single Rh impurity atom in densified SiO<sub>2</sub> glass, averaged over cells with only the lowest-energy site of each counted by HSE06 on r²SCAN geometries (remark: not checked against measurements; the glass is a bond-switching model) -> (+1/+2) defect level above the top of the valence band 1.88 eV, (0/+1) defect level above the top of the valence band 4.53 eV, (-1/0) defect level above the top of the valence band 5.55 eV
hydroxylated monoclinic ZrO2(001), with 7.5 bridging OH per nm², C atom (in C7H12HfNO; bonded to H, 2 C and Hf; one of 5 alike) of the adsorbed product of the step O-Hf(C5H5)(NMe2)2* + H2O → O-Hf(C5H5)(NMe2)(OH)* + HNMe2 (earlier: HfCp(NMe2)3 binds at O-H and loses NMe2 as HNMe2), coverage 0.93 per nm² by r²SCAN on r²SCAN+rVV10 geometries (remark: the product may have lower forms) -> Bader charge on C in the ground state -0.06 e, Bader charge of C with the core hole (hole charge included) -1.25 e, increase in the adsorbate's Bader electron population with the core hole (an overestimate of the charge transfer) 0.18, range of initial-state C 1s core-level shifts among like atoms (max − min) 0.11 eV
(100)-oriented Si slab with a 2×1 reconstruction and every dimer atom singly terminated by Br, one impact of a neutral 5 eV Cl atom, 0° incidence, line of flight 0.93 Å from Br located 2.1 Å above the top and 0.70 Å from Si located at the top, surface temperature 0 K by r²SCAN molecular dynamics (remark: not checked against measurements; one trajectory, not a mean) -> residual broken-bond count in the slab 0.00
wurtzite GaN in P63mc, Ca on Ga's site, charge +1, spin 1, about Cs symmetry, nucleus: Ga with 4 N at 1.93 to 1.95 Å, 3.4 Å from the atom with the most spin, mean of 2 alike by hybrid DFT (HSE06) -> e²qQ/h for ⁶⁹Ga -4.32 MHz, quadrupole asymmetry parameter 0.32, integrated spin magnetization in the atom's Voronoi volume -0.003 electrons, N<sub>s</sub>↑ − N<sub>s</sub>↓ in the atom's PAW sphere -0.001 electrons, PAW-sphere p spin population of the atom -0.002 electrons, N<sub>d</sub>↑ − N<sub>d</sub>↓ in the atom's PAW sphere 0.001 electrons
reaction Al(EtCp)* → Al* + (EtCp)* on Al-terminated Ni2Al3(10-11) by rev-vdW-DF2 (remark: this method puts whole depositions too far uphill) -> ΔE<sub>r</sub> (each adsorbed species calculated separately) -0.77 eV
dmbd release from adsorbed Ru(dmbd)(CO)<sub>3</sub>, Ru(dmbd)(CO)<sub>3</sub>* → Ru(CO)<sub>3</sub>* + dmbd*, on Ru(0001) at a CO precoverage of 3.8 nm⁻², 1.59 nm² cell, dmbd: 2,3-dimethylbutadiene by harmonic transition-state theory on rev-vdW-DF2 (remark: this method missed its lab check on clean surfaces' barriers; the barrier may be far too high, as the top wasn't joined to the reactant; no saddle, as the path falls straight to the products; may be too fast, as any rise to the separated fragments isn't counted) -> log10 of the reactive sticking probability at 300 °C, assuming no blocking by the layer 0.0
reaction Ti(N(CH3)2)2Cl2* → Ti(CH3NCH2)(N(CH3)2)Cl2* + H* on Al-terminated γ-TiAl(110) precovered with 5.8 C2H5 per nm², cell cross-section 1.37 nm^2 by rev-vdW-DF2 (remark: this method missed its lab check on clean surfaces' barriers; the surface itself rearranges; may include a further rebuilding of the surface; it binds differently on the clean surface) -> ΔE<sub>TS</sub> relative to the clean surface (gas-phase reference for both) 2.42 eV
layered hexagonal (held flat) AlN with Mg on 25% of the cation sites and Hf on 25% of the cation sites, with the dopants confined to every second basal plane, stress-free, Al24Mg12Hf12N48 cell by r²SCAN+rVV10 -> effective coordination number (ECN) of Mg 4.7, mean interatomic distance from Mg to its bonded neighbors 2.057 Å, effective coordination number (ECN) of Al 4.3, mean interatomic distance from Al to its bonded neighbors 2.023 Å, effective coordination number (ECN) of Hf 4.7, mean interatomic distance from Hf to its bonded neighbors 2.061 Å
clean Nb(110), ordered monolayer of the thiol C10H5F17S (R-SH → RS* + ½ H2, R = 1H,1H,2H,2H-perfluorodecyl), packing density 3.72 molecules/nm², 2 per supercell by rev-vdW-DF2 -> number of gauche torsions along the tails, N<sub>g</sub> 0 per cell, average number of bonds formed with the substrate 4 per molecule, average adsorbate–substrate bond length d(S–Nb) 2.60 Å
the gas-phase reaction MoO2Cl2 + SiH4 → MoO2HCl + SiH3Cl by transition-state theory on PBE0-D3(BJ) (remark: not checked against measurements) -> log10 of the pseudo-first-order rate coefficient (s⁻¹) at 300 °C under 100 Pa of the co-reactant -6.5
ordered Hf<sub>0.5</sub>Zr<sub>0.5</sub>O<sub>2</sub> in Pc, No. 7, fluorine–fluorine defect pair (FO–FO), polar orthorhombic phase, Hf and Zr in alternate (001) planes, charge +1, spin 1/2, on the O site with 1 Hf and 2 Zr at a mean 2.11 Å and the O site with 2 Hf and 1 Zr at a mean 2.11 Å, about C1 symmetry, nucleus: Zr with 7 O at 2.06 to 2.26 Å, 3.42 Å from the atom with the most spin by DD-PBE0 on HSE06 geometries (remark: hardly checked against measurements for such a metal; this charge is never the stable one; the orbital term is left out, and may be large; the isotropic part lacks core polarization) -> ⁹¹Zr dipolar hyperfine term T (A∥ = a<sub>iso</sub> + 2T) 1.19 MHz
gas-phase protolysis Pt(CH3)(NH2)2Cp + NH3 → Pt(NH2)3Cp + CH4 by PW6B95-D3(BJ)//ωB97X-D3(BJ) (remark: the same calculation in ωB97M-V missed its lab check on transition metals' reaction enthalpies; a ground state's spin is unsure) -> ΔH<sub>rxn</sub> at 298 K 29.4 kJ/mol
the product complex of the gas-phase silylation Cu(hfac)(cod) + SiH4 → Cu(SiH3)(cod) + Hhfac, singlet; Hhfac: hexafluoroacetylacetone (enol), cod: 1,5-cyclooctadiene, hfac: hexafluoroacetylacetonate by ωB97X-D3(BJ) -> Cu–O separation for the bond that undergoes scission in the reaction 2.02 Å, Cu-O Mayer bond order (bond broken by the reaction) 0.44, H–Si separation for the bond that undergoes scission in the reaction 4.85 Å, H-Si Mayer bond order (bond broken by the reaction) 0.00, Cu–Si distance (bond formed in the reaction) 2.30 Å, Mayer bond order for the copper–silicon bond established in the course of the reaction 0.80
a-In–Ga–Zn–O with cation ratio In:Ga:Zn = 4:1:1, O atom (bonded to 2 In and 2 Ga; 3.98 Å from the defect) at two interstitial H from a split H2 (charge 0; as one H on metal and a hydroxyl; the metals nearest to either H are In at 1.8 Å, In at 2.6 Å, In at 2.6 Å, In at 2.6 Å and In at 2.7 Å) by LAK on r²SCAN geometries (remark: such values missed their lab check; a learned potential made the glass) -> NQCC C_Q for ¹⁷O 2.74 MHz
4H-SiC in P63mc, Al on Si's site next to vanadium (V, which isn't a vacancy) on Si's site, 4H polytype, charge -1, spin 1/2, on the hexagonal site of Si and the quasi-cubic site of Si, about Cs symmetry, nucleus: C with 3 Si at 1.86 to 1.88 Å and 1 V at 1.98 Å, 1.98 Å from the atom with the most spin by hybrid DFT (HSE06) -> isotropic ¹³C hyperfine coupling constant -18.7 MHz, b(¹³C) (where A∥ = a + 2b) -0.88 MHz, integrated spin magnetization in the atom's Voronoi volume -0.014 electrons, N<sub>s</sub>↑ − N<sub>s</sub>↓ in the atom's PAW sphere -0.003 electrons, PAW-sphere p spin population of the atom -0.018 electrons
Ga<sub>2</sub>O<sub>3</sub> (amorphous), O atom (bonded to 3 Ga at 1.81 to 2.09 Å), pristine, quenched model 8 by HSE06 on r²SCAN geometries (remark: such values missed their lab check; a learned potential made the glass) -> NQCC C_Q for ¹⁷O -5.64 MHz